DFT results

a-SiO<sub>2</sub> with a low mass density, reaction Si-O + HF → Si-F + H-O of one molecule with one Si-O bond, attack on the Si of an SiO4 unit at one 1.62 Å bond chosen for a low saddle point, leaving O shared by 2 Si with a bridging angle of 129°; r2SCAN+rVV10 (remark: barely checked against measurements; the glass is a bond-switching model; probably about 0.2 eV too low, to judge by coupled cluster on molecules; the attacked bond doesn't fully break); reaction barrier measured from the free molecule and the empty glass 0.35 eV; reaction barrier measured from the molecule's most stable state beside the bond 0.72 eV
a-Si<sub>3</sub>N<sub>4</sub> slab terminated by NH<sub>2</sub> (4.3 nm⁻²) and NH (4.3 nm⁻²), reaction [C2H3O2]* + WF6 → F* + [C2H3O2]WF5 at a full inhibitor layer of acetic acid (bound by AcOH + NH2* → C2H3O2* + NH3; 4.3 per nm²), less one molecule per cell,, A = 1.16 nm² per cell; rev-vdW-DF2//r2SCAN+rVV10 (remark: not checked against measurements; a higher saddle may lie on the way; an unconfirmed saddle; its edge-sharing tetrahedra may be unusually reactive; one patch of a glass that a learned potential made; the slab has a lower form); transition-state energy relative to the separated reactants 1.05 eV; energy barrier with respect to the adsorbed state 1.53 eV
clean (0001) facet of Ru, reaction Ru(acac)2(CO)2 → Ru(acac)2(CO)* + CO* (Ru(acac)2(CO)2 = bis(acetylacetonato)dicarbonylruthenium) at a full inhibitor layer of aniline (bound by aniline → C6H6N* + ½ H2; 1.9 per nm²), A = 1.57 nm² per cell; r2SCAN+rVV10 (remark: not checked against measurements); transition-state energy relative to the separated reactants -2.42 eV; energy barrier with respect to the adsorbed state 0.20 eV; ΔE<sub>TS</sub> = E<sub>TS</sub>(with inhibitor) − E<sub>TS</sub>(without inhibitor), best site on each surface 1.40 eV; reaction energy before product desorption, relative to the separated reactants -2.65 eV
amorphous Al<sub>2</sub>O<sub>3</sub> surface bearing 7.2 OH groups per nm², reaction O-H* + MoO2Cl2 → O-MoO2Cl* + HCl at a full inhibitor layer of CF3COOH (bound by CF3COOH + OH* → C2O2F3* + H2O; 3.6 per nm²), A = 1.11 nm² per cell; rev-vdW-DF2//r2SCAN+rVV10 (remark: not checked against measurements; an unconfirmed saddle; one patch of a glass that a learned potential made; the slab has a lower form); transition-state energy relative to the separated reactants 0.97 eV; energy barrier with respect to the adsorbed state 1.46 eV